Calculated properties

HSE06 predicts that trigonal NbTaSrBa$_3$S$_9$ in P3m1 has a computed E$_g$ (direct) of 1.321 eV.